Calculated properties

[PBE] CsCl-type MgY: net magnetic moment μ = 0.0 μB/atom